Formula, Symmetry, Method, Modulus of rigidity (G) [GPa], Modulus of elasticity [GPa], Lateral contraction ratio ν, Density ρ [g/cm³], Bulk modulus (K) [GPa], Universal anisotropy index A^U, experiment
BaZn3, Cmcm, r²SCAN, 19.9, 51.6, 0.30, 5.81, 42.7, 1.6, -
Y4Ni4In, C2/m, r²SCAN, 18.6, 51.9, 0.40, 6.47, 82.2, 2.8, -
Fe4CoAl5, P4/mmm, r²SCAN, 97.7, 239, 0.22, 5.63, 143, 0.33, -
KZnAs, P-6m2, r²SCAN+rVV10, 26.3, 64.1, 0.22, 3.84, 33.6, 1.7, -
Hf3Zr2Co2, C2/m, r²SCAN, 48.7, 128, 0.32, 10.4, 116, 0.12, -
CaHfNi4Si4, P4/mmm, r²SCAN, 70.2, 181, 0.29, 6.62, 144, 0.39, -
Sr2AuZnSn2, P-6m2, r²SCAN, 25.1, 63.6, 0.27, 6.48, 41.0, 0.57, -
Mn3Pt, P-4m2, r²SCAN, 61.7, 158, 0.28, 10.3, 122, 2.8, Mn3Pt (Pm-3m): bulk modulus 111 GPa